DFT results

GGA-PBE predicts that ordered AgTa₀.₅Nb₀.₅O₃ (R3, No. 146) (+4.5% equibiaxial strain in (0001)) (remark: doubtful) has a hole mass (harmonic mean over directions) of 2.719 m_e.
DFT-LDA gives Al7 As1 P6 (R3m, No. 160) a hole mass (harmonic mean over directions) of 0.398 m_e, a shear modulus (Hill average) of 48.38 GPa, a Young's modulus (Hill average) of 122.3 GPa, an elastic constant C11 of 160.4 GPa and an elastic constant C12 of 54.65 GPa.
GGA-PBEsol gives AlB3N3P (Cm) (+2% biaxial strain in the (001) plane) (remark: doubtful) a hole mass (harmonic mean over directions) of 0.412 m_e.
PBE+D3 predicts that ordered Ga₀.₇₅Al₀.₂₅N (Pm, No. 6) (-3% equibiaxial strain in (001)) has a hole mass (harmonic mean over directions) of 0.568 m_e, an energy relative to the unstrained cell of 24.56 meV/atom and a mean in-plane stress, positive in tension of -11.88 GPa.
PBEsol+D3(BJ) gives ordered ZnS₀.₆Se₀.₄ (R3m, No. 160) a hole mass (harmonic mean over directions) of 0.356 m_e.
GGA-PBE gives Sc2InN3 (P-3m1) (+1.2% shear strain between [0001] and [1-100]) a hole mass (harmonic mean over directions) of 0.413 m_e, an energy relative to the unstrained cell of 0.583 meV/atom and a shear stress of 1.296 GPa.
PW91 gives ordered KTa₀.₅Nb₀.₅O₃ (R3m, No. 160) (remark: doubtful) a hole mass (harmonic mean over directions) of 1.645 m_e.
GGA-PBE predicts that ordered Ga₀.₂Al₀.₈Sb (I4̄, No. 82) has a hole mass (harmonic mean over directions) of 0.133 m_e.
GGA-PBEsol predicts that KO3Br (R3m) has a hole mass (harmonic mean over directions) of 1.284 m_e.
DFT-LDA predicts that CsHgAs3O6 (R3) has a hole mass (harmonic mean over directions) of 0.938 m_e.
GGA-PBE gives the scandium gallium aluminum nitride Sc₂GaAl₃N₆ (Cm, No. 8) (-1% equibiaxial strain in (100)) a hole mass (harmonic mean over directions) of 0.382 m_e, an energy relative to the unstrained cell of 3.314 meV/atom and a mean in-plane stress, positive in tension of -5.297 GPa.
r²SCAN predicts that the strontium yttrium indium selenide Sr₂YInSe₅ (Cmc2₁, No. 36) has a hole mass (harmonic mean over directions) of 0.611 m_e.